Calculated properties

| Formula | Space group | System | experiment | Theory | Remark | Result |
|---|---|---|---|---|---|---|
| β-SeO₂ | - | - | SeO2 (P42/mbc): formation enthalpy -230 kJ/mol (298 K) | r2SCAN+rVV10 | - | formation energy from the elements -0.78 eV atom⁻¹ |
| Ga2 Te4 Zn1 | P4̄2m | - | - | r2SCAN | doubtful | static εr 12.0 |
| C1 V1 Zr2 | P6̄m2 | in the Zr₂TiC lattice | - | HISS | - | computed bandgap 0.00 eV |
| Ga1 Ru1 Zn1 | Pmmm | - | - | r2SCAN | without LO-TO splitting | highest optical phonon frequency at Γ 302 cm-1 |
| La2InAl | P4/mmm | - | - | PBEsol | - | Debye temperature ΘD from the average sound velocity 222.2 K |
| K3NbSeTe3 | R3m | - | - | PET-OMat-S (machine-learned potential) | - | formation energy from the elements -0.88 eV atom⁻¹ |
| Ba2 In1 O8 Rh3 | R3m | - | - | mBEEF | - | cell volume per atom 15.2 Å^3/atom |
| O9 Sn1 Sr3 Ti2 | P3̄m1 | - | - | PBEsol | without LO-TO splitting | highest optical phonon frequency at Γ 822 cm-1 |
| Ti1 W1 | Imma | - | - | HSE06 | - | computed bandgap 0.00 eV |
| Al3 Co1 Si2 Y3 | P6̄2m | - | - | r2SCAN+rVV10 | - | computed bandgap 0.00 eV |
| Cu1 Rh1 Si2 Y1 | I4̄m2 | in the YAuCuSi₂ lattice | - | r2SCAN-L | - | DOS near EF (about ±0.2 eV) 0.634 states/eV per atom |
| CsRhSe2 | R3m | - | - | PBEsol | - | bulk modulus B0 59 GPa |